MnCo2CuN (space group P4/mmm)
functional: r2SCAN
occupation n_2p per N atom: 4.4
centroid of the occupied N 2p PDOS (E<sub>F</sub> = 0): -6.78 eV

SrHfSiO<sub>5</sub> (space group C2/c)
functional: r2SCAN
occupation n_5d per Hf atom: 1.7
VBM-referenced center of mass of the occupied Hf 5d partial DOS: -2.92 eV
occupation n_3p per Si atom: 0.9
VBM-referenced center of mass of the occupied Si 3p partial DOS: -3.91 eV
occupation n_2p per O atom: 5.1
VBM-referenced center of mass of the occupied O 2p partial DOS: -2.11 eV

V<sub>6</sub>RuGe (space group Pm-3)
functional: r2SCAN
occupation n_3d per V atom: 4.0
centroid of the occupied V 3d PDOS (E<sub>F</sub> = 0): -1.79 eV
occupation n_4d per Ru atom: 7.3
centroid of the occupied Ru 4d PDOS (E<sub>F</sub> = 0): -3.18 eV
occupation n_4s per Ge atom: 1.4
centroid of the occupied Ge 4s PDOS (E<sub>F</sub> = 0): -9.93 eV

Ca<sub>6</sub>ZnIn<sub>5</sub> (space group Cmmm)
functional: r2SCAN
occupation n_3d per Zn atom: 10
centroid of the occupied Zn 3d PDOS (E<sub>F</sub> = 0): -7.18 eV
occupation n_5s per In atom: 1.6
centroid of the occupied In 5s PDOS (E<sub>F</sub> = 0): -5.27 eV
occupation n_5p per In atom: 2.9
centroid of the occupied In 5p PDOS (E<sub>F</sub> = 0): -1.52 eV

zinc metagermanate (ZnGeO<sub>3</sub>) (space group Pmma)
functional: r2SCAN
occupation n_2p per O atom: 5.1
VBM-referenced center of mass of the occupied O 2p partial DOS: -3.66 eV

Cs<sub>2</sub>VAt<sub>5</sub> (space group Fmm2)
functional: r2SCAN+rVV10
occupation n_5p per Cs atom: 6.0
VBM-referenced center of mass of the occupied Cs 5p partial DOS: -8.22 eV
occupation n_3d per V atom: 3.6
VBM-referenced center of mass of the occupied V 3d partial DOS: -1.37 eV
occupation n_6p per At atom: 5.4
VBM-referenced center of mass of the occupied At 6p partial DOS: -1.80 eV

Y<sub>3</sub>SnTe<sub>2</sub> (space group Immm)
functional: r2SCAN+rVV10
occupation n_5s per Te atom: 1.6
centroid of the occupied Te 5s PDOS (E<sub>F</sub> = 0): -12.68 eV
occupation n_5p per Te atom: 4.5
centroid of the occupied Te 5p PDOS (E<sub>F</sub> = 0): -4.36 eV

K2Os3O5Cl7 (space group C2/c)
functional: r2SCAN
occupation n_3p per Cl atom: 5.4
centroid of the occupied Cl 3p PDOS (E<sub>F</sub> = 0): -2.98 eV

SnV<sub>2</sub>Cl<sub>6</sub> (space group C2/m)
functional: r2SCAN+U+rVV10
occupation n_5s per Sn atom: 2.0
VBM-referenced center of mass of the occupied Sn 5s partial DOS: -5.53 eV
occupation n_5p per Sn atom: 1.3
occupation n_3d per V atom: 3.6
VBM-referenced center of mass of the occupied V 3d partial DOS: -1.10 eV
occupation n_3p per Cl atom: 5.5

orthorhombic calcium silicon nitride
functional: r2SCAN
occupation n_3p per Si atom: 1.2
VBM-referenced center of mass of the occupied Si 3p partial DOS: -4.30 eV
occupation n_2p per N atom: 4.7
VBM-referenced center of mass of the occupied N 2p partial DOS: -2.36 eV

SrCaAuAs (space group F-43m)
functional: r2SCAN+rVV10
occupation n_5d per Au atom: 9.9
VBM-referenced center of mass of the occupied Au 5d partial DOS: -4.40 eV
occupation n_4s per As atom: 1.8
VBM-referenced center of mass of the occupied As 4s partial DOS: -10.21 eV
occupation n_4p per As atom: 4.7
VBM-referenced center of mass of the occupied As 4p partial DOS: -1.98 eV

Zr<sub>2</sub>TiNi<sub>3</sub>PdAs<sub>4</sub> (space group Pm)
functional: r2SCAN
occupation n_4d per Zr atom: 3.1
centroid of the occupied Zr 4d PDOS (E<sub>F</sub> = 0): -3.07 eV
occupation n_3d per Ti atom: 3.0
centroid of the occupied Ti 3d PDOS (E<sub>F</sub> = 0): -2.31 eV
occupation n_3d per Ni atom: 8.9
centroid of the occupied Ni 3d PDOS (E<sub>F</sub> = 0): -2.25 eV

RhZnIn<sub>2</sub> (space group P6<sub>3</sub>/mmc)
functional: r2SCAN
occupation n_4d per Rh atom: 8.6
centroid of the occupied Rh 4d PDOS (E<sub>F</sub> = 0): -2.56 eV
occupation n_3d per Zn atom: 10
centroid of the occupied Zn 3d PDOS (E<sub>F</sub> = 0): -7.57 eV
occupation n_5s per In atom: 1.0
centroid of the occupied In 5s PDOS (E<sub>F</sub> = 0): -6.75 eV

La<sub>4</sub>Ni<sub>2</sub>InB<sub>6</sub> (space group R-3m)
functional: r2SCAN
occupation n_5s per In atom: 1.2
centroid of the occupied In 5s PDOS (E<sub>F</sub> = 0): -5.33 eV
occupation n_5p per In atom: 2.3
centroid of the occupied In 5p PDOS (E<sub>F</sub> = 0): -1.37 eV
occupation n_2p per B atom: 2.4
centroid of the occupied B 2p PDOS (E<sub>F</sub> = 0): -4.58 eV

Li2FeO3 (space group C2)
functional: r2SCAN+U
occupation n_3d per Fe atom: 5.6
VBM-referenced center of mass of the occupied Fe 3d partial DOS: -5.70 eV
occupation n_2p per O atom: 5.1
VBM-referenced center of mass of the occupied O 2p partial DOS: -2.73 eV

BeCdSi2P4 (space group I-4)
functional: r2SCAN
occupation n_4d per Cd atom: 9.9
VBM-referenced center of mass of the occupied Cd 4d partial DOS: -8.24 eV
occupation n_3p per Si atom: 2.4
occupation n_3p per P atom: 3.9
VBM-referenced center of mass of the occupied P 3p partial DOS: -3.00 eV